formula  space group  method  Hill-averaged shear modulus GH [GPa]  isotropic Young's modulus in the Voigt–Reuss–Hill (VRH) scheme [GPa]  Poisson's ratio (Hill)  longitudinal sound velocity vl (polycrystalline) [km s⁻¹]  transverse acoustic velocity vT in polycrystalline form [km s⁻¹]  θD from elastic constants [K]  experiment
MoNb  #35  PET-OMat-S (machine-learned potential)  56.72  156.0  0.375  5.537  2.477  323.8  Nb0.5Mo0.5 (alloy, bcc, Im-3m): Debye temperature 380 K (calorimetric)